Simulation summary

Compound, Symmetry, Case, Theory, Remark, Smallest-magnitude principal value of the ¹⁷⁷Hf hyperfine tensor [MHz], ¹⁷⁷Hf A-tensor eigenvalue of intermediate magnitude [MHz], ¹⁷⁷Hf A-tensor eigenvalue of largest magnitude [MHz]
monoclinic HfO2, P21/c, "Nb on Hf's site next to a vacancy of O, charge -3, spin 1, on the O site with 3 Hf at a mean 2.08 Å, about C1 symmetry, nucleus: Hf with 6 O at 2.06 to 2.36 Å, 2.87 Å from the atom with the most spin", HSE06, hardly checked against measurements for such a metal; the ground state is unsure; the isotropic part lacks core polarization, -0.74, -5.09, -6.04